First-principles data

When AuCa2Na3O6 (space group C2/m) is calculated with r2SCAN meta-GGA, the band gap pressure coefficient is -4.1 meV/GPa, the calculated slope of E_g versus the natural logarithm of volume is 0.32 eV, the calculated volume deformation potential of the minimum direct band gap is 0.18 eV and the incompressibility K is 79.2 GPa.